## rutile TiO2 (P42/mnm), Ir on Ti's site, net spin 2 μB at charge +3 and 3 μB at charge +2
r²SCAN results
remark: the spin is unsure; depends on the cell's size; such energies were too low in their lab check
Eem^vert (e⁻ capture, initial q = +3): 1.59 eV

## loss of one H atom from adsorbed SiH(CH3)3 to the Ir(111) surface, leaving Si(CH3)3* and H*, at a chlorine precoverage of 7.8 atoms per nm², A = 1.03 nm²
optB88-vdW//rev-vdW-DF2 results
remark: the same calculation in rev-vdW-DF2 missed its lab check on clean surfaces' barriers; the search may have missed a lower arrangement of the layer
activation energy from the adsorbed reactant: 0.40 eV

## hydroxyl-terminated monoclinic HfO2(001) with 7.6 bridging OH/nm², loaded with 0.9 HCl/nm², removal of one surface atom as H2O(g), cell area 1.05 nm²
RPBE//r²SCAN+rVV10 results
remark: not checked against measurements; an upper bound
removal energy at the easiest site found, with any ligands taken from the surface: 0.84 eV

## amorphous Ga-Zn oxide (Ga:Zn = 2:1), O atom (bonded to 2 Ga and 2 Zn; 3.77 Å from the defect) at an O vacancy (charge +2; the missing O was bonded to 2 Ga and 1 Zn; nearest metals Zn at 1.9 Å, Ga at 1.9 Å, Ga at 3.0 Å, Zn at 3.3 Å and Ga at 3.5 Å)
r²SCAN results
remark: not checked against measurements; a learned potential made the glass; without the cell's charged background, about 0.2 eV higher per unit of positive charge; with the core hole its sign may differ
ΔEB(O 1s, initial state) with respect to the pristine-film O average: -0.12 eV
initial-state ΔBE(O 1s) vs. the same atom without the defect: 0.06 eV

## monoclinic zirconium oxide (#14), nearest-neighbor N_{O}–N_{O} pair, charge +2, spin 1, on the O site with 3 Zr at a mean 2.09 Å and the O site with 3 Zr at a mean 2.09 Å, about C1 symmetry, nucleus: Zr with 6 O at 2.03 to 2.31 Å and 1 N at 2.35 Å, 3.13 Å from the atom with the most spin
HSE06 results
remark: the ground state is unsure; the isotropic part is numerically unsure by about 3 MHz; the isotropic part lacks core polarization
⁹¹Zr isotropic hyperfine coupling constant: -22.2 MHz

## clean Ru(0001), gain peak (mostly the antisymmetric C-H stretch of CH3 bonded to Si) in the infrared difference spectrum (after less before, reacting groups only, field normal to the surface, 20 cm-1 line width) of the step SiHMe3 → SiMe3* + H*, simulation cell of 1.0 nm²
r²SCAN+rVV10 results
remark: not checked against measurements; the product may have lower forms
increase in IIR per cell, reported as one line of the same peak amplitude: 2.9 km/mol

## surface step Rh(CH2CHCH2)3* + H* → Rh(CH2CHCH2)2* + CH3CHCH2* on the (100) face of rhodium
harmonic transition-state theory on r²SCAN+rVV10//rev-vdW-DF2 results
remark: the same calculation in rev-vdW-DF2 missed its lab check on barriers; the saddle is only one stage's, and another may be higher; the barrier may be far too high, as the path may not begin at the reactant's lowest pose; the path may not begin at the reactant's pose; DFT didn't follow the whole path; the saddle is mainly another motion than the bond's breaking
log10 of the reverse rate constant in s⁻¹ at 300 °C, per site at unit coverages: -0.2

## interstitial O near the interface of Hf0.5Zr0.5O2/SiO2 on Si(001), 1.9 Å into the amorphous Hf0.5Zr0.5O2 from interface 2, the first interface of SiO2 with Hf0.5Zr0.5O2, bonded to 2 Hf + 1 O at charge 0, bonded to 2 Hf + 1 Zr at charge -2
HSE06 results
remark: one site in one model; one charge is only metastable; this method missed its lab check; includes rebonding
ΔQ (0/-2): 19.3 amu^½ Å

## a single W adatom on Al(111) with Ti in a quarter of its top layer
RPBE results
remark: not checked against measurements; the added element's arrangement is assumed
lowest-barrier direction's hop activation energy: 0.989 eV
surface exchange barrier: 1.101 eV

## amorphous mixed oxide of indium, gallium and zinc in the atomic proportions 1:1:2, O atom (bonded to 1 In, 1 Ga and 1 Zn at 1.80 to 2.10 Å) (the higher in coupling of 2 such), no defects, quench #8
LAK on r²SCAN geometries results
remark: such values missed their lab check; a learned potential made the glass
C_Q (e²qQ/h) of ¹⁷O: 4.22 MHz

## a rearranged form of α-cristobalite SiO2(101) with NH2, after adsorbing 2.5 HF per nm², 1.63 nm² cell
r²SCAN+rVV10 results
remark: the surface is metastable, as it has a lower form
back-bond scission count per cell: 0

## amorphous ternary oxide containing gallium and zinc in a mole ratio of 1 to 1, Ga atom (bonded to 5 O; to 4 O without the defect; 2.68 Å from the defect) at an O vacancy (charge +2; the missing O was bonded to 1 Ga and 2 Zn; nearest metals Zn at 1.9 Å, Ga at 2.4 Å, Zn at 2.4 Å, Ga at 2.7 Å and Zn at 2.8 Å)
r²SCAN results
remark: such values missed their lab check; a learned potential made the glass
gallium-71 quadrupolar coupling C_Q: -13.5 MHz
asymmetry ηQ of the quadrupole coupling tensor: 0.66

## 4H-SiC(0001):H (1 ML H on the top Si layer) after substitution of 3.1 H nm⁻² by Br, reaction H(surface) + 1/2 Br2(g) → Br(surface) + 1/2 H2(g), cell area 0.98 nm²
RPBE//r²SCAN+rVV10 results
remark: r2SCAN+rVV10 missed its lab check on metals; on the hexagonally stacked one of this polytype's two terraces
avg. reaction energy, zero to current coverage: -1.02 eV

## gas-phase complex formed between Al(CH3)2Cl and (CH3)3CNH2 before protolysis releases HCl and leaves Al((CH3)3CNH)(CH3)2, total electron spin 0
r²SCAN-D4//ωB97X-D3(BJ) results
remark: not checked against measurements
ΔH(298 K) relative to separated reactants: -129.5 kJ/mol

## ordered Hf0.5Zr0.5O2 (#7), Au_{Hf}, total spin moment of 0 μB in the +1 charge state and 1 μB in the 0 charge state
r²SCAN results
remark: such barriers missed their lab check, and real ones can be far lower
Marcus barrier for electron capture in charge state +1: 1.39 eV

## β-Si3N4 (P63/m), Cd on Si's site, charge -1, spin 1/2, about Cs symmetry, nucleus: Si with 4 N at 1.64 to 1.77 Å, 3.61 Å from the atom with the most spin, mean of 2 alike
DD-PBE0 on HSE06 geometries results
atomic spin population (Voronoi partitioning): 0.001 electrons

## second intermediate in the aqueous cleavage of the Si-O bond of SiF3-OAl(OH)2(H2O) (a cluster model of a silicate of Al) by H3PO4, 3 further explicit waters, etchant at 1 mol/L, associative path; at this point: adduct
B3LYP-D4/C-PCM results
d(Si–O) for the bond to the leaving group: 1.782 Å

## Ni2Al3 (P-3m1), Cd migration by the vacancy mechanism, on Al's site, paired with a vacancy of Al, rich limits set by the pure elements or spontaneous vacancies, ignoring other compounds
r²SCAN results
remark: this method missed its lab check; an upper bound; diffusion in real samples may be far faster
diffusion activation energy at the equilibrium vacancy concentration under Ni-rich conditions: 2.91 eV
diffusion activation energy at the equilibrium vacancy concentration under Al-rich conditions: 3.97 eV

## HfF3* → HfF2* + F* on Hf/N-terminated HfN(100)
rev-vdW-DF2 results
remark: this method missed its lab check
activation energy from the adsorbed reactant: 1.02 eV

## decomposition of SiH4* to SiH3* + H* over silicon-terminated NbSi2(10-12) with preadsorbed iodine (5.2 atoms/nm²), A = 1.53 nm²
harmonic transition-state theory on optB88-vdW//rev-vdW-DF2 results
remark: the same calculation in rev-vdW-DF2 missed its lab check on clean surfaces' barriers; the layer rearranges into a higher form than its reference, and a lower one may exist; an adsorbed state may be short-lived; the surface itself rearranges
log10 of the reverse rate constant in s⁻¹ at 300 °C, per site at unit coverages: 5.2

## diamond(111), with one H on each top C atom, after adsorbing 1.1 HCl per nm², reaction HCl(g) → HCl(surface, split or whole), 0.88 nm² cell
r²SCAN+rVV10 results
remark: this method missed its lab check on metals; a rebuilt layer, which a real surface needn't reach
avg. reaction energy, zero to current coverage: 2.74 eV

## bare tetragonal SrTiO3(001), TiO2-ended, ordered monolayer of the carboxylic acid C11H5F17O2 (R-COOH → RCOO* + H*, R = 1H,1H,2H,2H-perfluorodecyl, H* on a surface anion)
rev-vdW-DF2 results
remark: not checked against measurements; a small difference, which magnifies errors
ΔE_rxn per additional molecule for a coverage change from 1.65 to 2.20 nm⁻² (exothermic if negative): -1.9 eV
ΔE_rxn per additional molecule for a coverage change from 2.20 to 3.30 nm⁻² (exothermic if negative): -2.9 eV

## (110)-oriented α-PdCl2, top Pd atom (originally bonded to 4 Cl) carrying 1 I (the surface has 1 Cl fewer), cell area 1.55 nm²
r²SCAN+rVV10 results
Pd Bader charge: 0.55 e
outward movement of the Pd atom: 0.10 Å
shortest Pd–surface bond length: 2.31 Å
number of bonds anchoring the palladium atom to the surface that remain: 3

## O vacancy near the interface of orthorhombic HfO2(100) on amorphous Al2O3, a-Al2O3 side, 1.3 Å from interface 1, site with 3 Al nearest neighbors
HISS results
remark: one site in one model; a metastable level in HSE06; the same calculation in HSE06 missed its lab check
(+1/0) charge transition level above the VBM of orthorhombic HfO2: 4.01 eV

## wurtzite gallium(III) nitride (#186), nearest-neighbor Mn_{Ga}–B_{Ga} pair, charge -1, spin 5/2, about C1 symmetry, nucleus: B with 4 N at 1.58 to 1.70 Å, part of the defect, 3.13 Å from the atom with the most spin
PBEsol on HSE06 geometries results
isotropic ¹¹B hyperfine coupling constant: 2.40 MHz
b(¹¹B) (A∥ = a + 2b): 0.79 MHz
boron-11 quadrupole coupling constant (QCC): -0.65 MHz
atomic spin population (Voronoi partitioning): 0.013 electrons

## amorphous ternary oxide containing indium and gallium in a mole ratio of 1 to 1, O atom (bonded to 3 Ga; 3.84 Å from the defect) at interstitial H (charge +1; as a hydroxyl; nearest metals In at 2.4 Å, Ga at 2.4 Å, Ga at 2.5 Å, In at 2.6 Å and In at 3.8 Å)
r²SCAN results
remark: not checked against measurements; a learned potential made the glass; without the cell's charged background, about 0.2 eV higher per unit of positive charge; with the core hole its sign may differ
ΔEB(O 1s, initial state) with respect to the pristine-film O average: 1.22 eV
initial-state ΔBE(O 1s) vs. the same atom without the defect: 0.14 eV

## Mg-doped layered hexagonal BeO (50% of cation sites, layers held flat), fully relaxed, single Be24Mg24O48 SQS
r²SCAN+rVV10 results
cell volume per cation: 18.34 Å^3
c/a ratio: 1.426

## platinum (#225), diffusion of the Zn_{Pt}-Vac_{Pt} complex, path: the lowest for long-range travel
RPBE results
remark: a rival form or path lies close; the same calculation in PBEsol missed its lab check
lowest eigenvalue of the saddle-point elastic dipole tensor relative to the orientation-averaged ground state (positive for lattice expansion): 0.6 eV
ΔP2 (ΔP1 ≤ ΔP2 ≤ ΔP3), principal values of the saddle-point elastic dipole minus the orientation-averaged ground-state dipole, positive = expansive: 3.6 eV
maximum eigenvalue of the elastic dipole difference P_saddle − ⟨Pgs⟩, with ⟨ ⟩ the average over orientations (positive = expansive): 10.3 eV

## adsorbed NH2 on Ge(111):H with every surface Ge site bearing one H, not dissociated, surface concentration 0.80E14 cm-2
rev-vdW-DF2//r²SCAN+rVV10 results
remark: not checked against measurements; at best metastable, as a reacted form is lower in r2SCAN+rVV10; a bond of the surface opens
Ead (negative values indicate attraction to the surface): -1.01 eV

## Cl-modified Si(100) (10.2 Cl nm⁻² added to the bare p(2×2) buckled-dimer reconstruction), one impact of a neutral 25 eV Xe atom, normal incidence, impact parameter 1.55 Å to Cl (0.7 Å below the top) and 1.81 Å to another Cl (1.9 Å below the top), slab at 0 K
r²SCAN molecular dynamics results
remark: not checked against measurements; one trajectory, not a mean
count of broken slab bonds among the remaining atoms after relaxation: 5
count of newly formed bonds among the remaining slab atoms after relaxation: 5

## gaseous Ni(EtCp)(OH), name: (ethylcyclopentadienyl)(hydroxo)nickel
G0W0@ωB97X-D3(BJ)//ωB97X-D3(BJ) results
remark: not checked against measurements
IE of occupied level 1, numbered from the top with degenerate levels merged: 8.1 eV
IE of occupied level 2, numbered from the top with degenerate levels merged: 8.3 eV
IE of occupied level 3, numbered from the top with degenerate levels merged: 9.1 eV
IE of occupied level 4, numbered from the top with degenerate levels merged: 9.3 eV
IE of occupied level 5, numbered from the top with degenerate levels merged: 9.7 eV
IE of occupied level 6, numbered from the top with degenerate levels merged: 9.9 eV

## ditantalum nitride (#162), V solute, chemical-potential range limited by precipitation of the pure elements or by vacancies forming spontaneously, without other compounds as competing phases
RPBE on r²SCAN geometries results
remark: not checked against measurements
equilibrium Ea for interstitial diffusion from the ground-state site, Ta-rich: 6.93 eV
equilibrium Ea for interstitial diffusion from the ground-state site, N-rich: 8.11 eV